Computed values

* N_O defect in a-In-Zn-O (In/Zn = 5/1), on a fourfold-coordinated O site with Zn (1.97, 2.01 Å) and In (2.16, 2.18 Å) neighbors in the defect-free host: HISS (remark: a learned potential made the glass; not checked against measurements, and a related check on crystals missed; one site in one model) O vacancy filling energy relative to ½N2 (q = 0 empty, q = -1 filled, EF at the CBM, negative if exothermic) -0.50 eV, O vacancy filling energy relative to ½N2 (q = +2 empty, q = -1 filled, EF at the CBM, negative if exothermic) 0.29 eV
* polar orthorhombic (Pca21) HfO2 with La on 6.25% of the cation sites and Nb on 6.25% of the cation sites, stress-free, one quasi-random Hf28La2Nb2O64 cell, uniform polarization reversal with oxygen crossing the cation planes, through Pbcm: r2SCAN+rVV10 (remark: this method missed its lab check; real films switch at far lower fields) intrinsic coercive field for forward switching, from the steepest slope of the energy path 17.2 MV/cm, intrinsic coercive field from the maximum slope of the switching path, backward 16.2 MV/cm